Calculated properties

When α-CsReO4 (space group I41/amd) is calculated with AM05, the average volume per atom is 23 Å^3/atom.
We ran HSEsol on a free-standing 2D crystal of ordered AlSe0.5S0.5 and found that its electron affinity is 3.9 eV.
When alpha-Hf is calculated with LDA, the density of states within about 0.2 eV of the Fermi energy is 0.790 states/eV per atom, the ħω_p (directional average) is 4.381 eV, the Drude plasma frequency for light polarized in the basal plane is 4.278 eV, the Drude plasma frequency for light polarized along c is 4.580 eV, the direction-averaged ρλ is 13.20 10⁻¹⁶ Ω m² and the basal-plane ρλ is 14.83 10⁻¹⁶ Ω m².
When monoclinic InScYN3 (space group #6) is calculated with PBEsol, the calculated energy band gap is 1.1 eV.